DFT results

1. Mg3 Mn1 Ni3 O8 (123̄2) surface in R3̄m, no. 166: r²SCAN+U surface energy 1.81 J/m²
2. Nb3 Te1 (210) surface in Pm3̄n, no. 223: r²SCAN+rVV10 surface energy 2.19 J/m²
3. B4 Co1 Fe3 (211) surface in Amm2, no. 38, slab: large: RPBE adsorption energy of H by RPBE -0.17 eV, adsorption energy of CO by RPBE -1.27 eV, adsorption energy of H less that of CO by RPBE 1.11 eV
4. α-MnS (100) surface: r²SCAN+U+rVV10 ionization potential 5.15 eV
5. Ag2 Hg1 Se3 Si1 Te1 in P1, no. 1: r²SCAN+rVV10 formation energy -0.25 eV per atom
6. Ni3 Sb2 Sr1 (100) surface in C2/m, no. 12, slab: large: learned potential, on a structure that it relaxed and DFT didn't adsorption energy of C by a learned potential, on a structure that it relaxed and DFT didn't 1.35 eV
7. tetragonal SrWO₄: r²SCAN electron hopping barrier 0.36 eV
8. Hf2 N3 Ti2 in C2/m, no. 12: r²SCAN density 9.78 g/cm³, energy above competing phases 0 meV/atom, cohesive energy 6.95 eV/atom, states at Fermi level 0.42 per eV per atom